First-principles data

Task: estimate the DFT-HSE06 result for ordered Ge₀.₂₅Si₀.₇₅ [P4̄m2, tetragonal].
Answer: theoretical band gap 0.91 eV

Task: estimate the DFT-r2SCAN result for YZrF7 [P21].
Answer: theoretical band gap 6.87 eV

Task: estimate the DFT-HSE06 result for Ca2NH [R-3m].
Answer: theoretical band gap 2.94 eV

Q: What does DFT-HSE06 give for MgZr4O9 [C2/m]?
A: The theoretical band gap is 5.31 eV.

Task: estimate the DFT-HSE06 result for V₂In₂O₇ [C2/m, monoclinic].
Answer: theoretical band gap 2.24 eV

Q: What does DFT-HSE06 give for V₃Ba₂O₉ [P2₁, monoclinic]?
A: The theoretical band gap is 3.29 eV.

Task: estimate the DFT-HSE06 result for Ag₈Se [I4/mmm, tetragonal].
Answer: theoretical band gap 0.00 eV

Task: estimate the G0W0 with spin-orbit coupling result for Al₂Zn₃Te₆ [R3, rhombohedral].
Answer: theoretical band gap 2.69 eV

Q: What does HSE06 with spin-orbit coupling give for Sn₂Ba [P3̄m1, trigonal]?
A: The theoretical band gap is 0.00 eV.

Q: What does DFT-r2SCAN give for Pd₁₅Th₄Ca [P4/mmm, tetragonal]?
A: The theoretical band gap is 0.00 eV.

Q: What does DFT-HSE06 give for LiRb₂AsO₄ [Cmc2₁, orthorhombic]?
A: The theoretical band gap is 5.67 eV.

Task: estimate the DFT-HSE06 result for Li3PaO4 [I4/mmm].
Answer: theoretical band gap 5.01 eV